First-principles data

a Si vacancy near the interface of SiO2 on 4H-SiC(11-20), 3.8 Å into the 4H-SiC from interface 1, at a site bonded to 4 C by TASK (remark: one site in one model; the same calculation in HSE06 missed its lab check) => -1/-2 CTL referenced to the 4H-SiC VBM 2.00 eV, -2/-3 CTL referenced to the 4H-SiC VBM 2.55 eV